1. P-4m2 phase of Si3Ge with arsenic substituted for 0.521% of its silicon atoms (1.9×10²⁰ dopants per cm³), ordered alloy, periodic array of neutral dopants, site beside 2 Si and 2 Ge, at the undoped r2SCAN lattice, site symmetry mm2, no spin-orbit coupling: TASK on r²SCAN geometries (remark: not checked against measurements; another form is close in energy, and other methods may prefer it; the sampled k-points may miss some valleys) Fermi level above the conduction band edge 0.264 eV
2. α-Al2O3 (0001) (hydroxylated, bridging OH: 15.3 nm⁻²), Al atom (in C3H7AlO; bonded to O, and to 3 O of the surface) of the adsorbed product of the step O-H* + O-AlMe(OiPr)* → (O)2Al(OiPr)* + CH4 (earlier: AlMe2(OiPr) monomer binds at O-H and loses Me as CH4), coverage 0.73 per nm²: PBEsol ΔSCF on r²SCAN+rVV10 geometries (remark: not checked against measurements; the product may have lower forms) core-level Al 2p3/2 binding-energy shift (relative to Al bonded to O and 2 C in gaseous AlMe2(OiPr)) -2.17 eV
3. baddeleyite-type HfO2, rhodium-for-hafnium substitution, charge 0, spin 1/2, about C1 symmetry, nucleus: O with 1 Rh at 1.96 Å and 2 Hf at 2.07 to 2.09 Å, 1.96 Å from the atom with the most spin: DFT-HSE06 principal ¹⁷O hyperfine value (smallest in size) 0.24 MHz, principal ¹⁷O hyperfine value (middle in size) 6.13 MHz, principal ¹⁷O hyperfine value (largest in size) -8.41 MHz, core-polarization part of the isotropic ¹⁷O hyperfine coupling -0.18 MHz
4. amorphous In–La mixed oxide, In:La = 5:1 in at.%: DFT-r2SCAN (remark: a learned potential made the glass; not checked against measurements) mean Bader charge of In 1.91 e, mean Bader charge of La 2.17 e, mean Bader charge of O -1.30 e
5. a free-standing (0001) film of 8 cation layers cut from hexagonal (P-3m1) La2O3, indexed on a 3.9 × 3.9 × 6.1 Å cell, bare: LDA on r²SCAN+rVV10 geometries (remark: not checked against measurements) surface energy (mean of both faces) 1.0 J/m², energy relative to the bulk hexagonal (P-3m1) phase 201.7 meV per cation, magnitude of the difference between its faces' vacuum levels 0.00 eV
6. Cu (space group Fm-3m, #225), solute Sb on the (100) surface, unreconstructed, with the step along [011], on the vicinal (9 -1 1) surface with terraces 11.4 Å wide, one Sb per 7.6 Å of step, with Sb as an adatom on the terrace: DFT-PBEsol height above the unrelaxed terrace 1.77 Å, shortest Sb-Cu distance 2.54 Å
7. isolated Sb(ads) at step B (triangular microfacet) of Pd(111): transition-state theory on RPBE with PBEsol's prefactor (remark: the same calculation in r2SCAN+rVV10 missed its lab check on barriers; the slab's magnetism may be an artefact; the prefactor is assumed, and may be tenfold off; only a scale, as the barrier is under 3 kT) rate per path of descending the step by exchange (25 °C) 4.1e+11 s⁻¹, rate per path of descending the step by exchange (100 °C) 5.8e+11 s⁻¹, rate per path of descending the step by exchange (250 °C) 8.5e+11 s⁻¹, rate per path of descending the step by exchange (400 °C) 1.1e+12 s⁻¹
8. hafnon (HfSiO4), lanthanum-for-hafnium substitution neighboring a phosphorus-for-silicon substitution, in its lowest form at each charge: HSEsol (remark: not checked against measurements) relaxation volume (charge 0) 15.2 Å³, slope of the formation energy with tensile biaxial strain in the (001) plane (charge 0) -370 meV/%, slope of the formation energy with tensile strain under uniaxial stress along [100] (charge 0, minimum over orientations) -176 meV/%, slope of the formation energy with tensile strain under uniaxial stress along [100] (charge 0, maximum over orientations) -174 meV/%